Calculated properties

crystal	symmetry	system	method	surface energy [J/m²]
Fe5Al8	I-43m	(110) surface, ending in Al over Fe3Al2	r2SCAN	1.50